First-principles data

Formula	Space group	Functional	Remark	Total magnetic moment per atom [μ_B/atom]
La₃Sn	Pm-3m, cubic	r2SCAN+rVV10	the magnetic order is undecided	0.2
Dy5Ru2Te2	Cmcm	r²SCAN	4f moments left out	0.0
rock-salt InTe	-	r2SCAN+rVV10	-	0.0
CsNbB2O6	Pmn21	r²SCAN	-	0.0